compound & system & functional & remark & peak restoring force F_max on the ejecting fragment [eV/Å] & rise of the departing fragment at the greatest force [Å] \\
\hline
reconstructed variant of F-bearing amorphous HfO2 & recoil ejection of HfF from the surface, outward-normal kick to the whole HfF group incl. shared ligands, 4 Hf-O, 2 Hf-F and 1 F-Hf bonds to the surface, Hf 3.49 Å below the highest atom, 1.19 nm² cell, 0 K, one trajectory, 26.12 eV recoil, departing fragment = kicked atoms plus ligands that stayed on them, minus any that broke away & r²SCAN molecular dynamics & a learned potential made the glass & 8.63 & 0.95 \\
(110)-oriented Si slab with one Si-H bond per top atom, to which 1.6 HCl per nm² is then added & recoil ejection of Cl from the surface, kick along the outward normal to the Cl atom, which has 1 Cl-Si bond to the surface and is outermost, 1.25 nm² cell at 0 K, one trajectory after a recoil of 4.276 eV, the departing fragment being the kicked atoms with any ligands that hung on them, less any that have broken away & r²SCAN molecular dynamics & - & 2.62 & 1.72 \\